DFT results

Within r2SCAN, Tc on Ga's site in beta-Ga2O3 (C2/m) (on the Ga site with 6 O neighbours at a mean 2.00 Å, net spin 2 μB at charge +2 and 3 μB at charge +1) (remark: such barriers missed their lab check, and real ones can be far lower) is found to have a classical barrier for electron capture at charge state +2 (configuration-coordinate diagram) of 0.89 eV.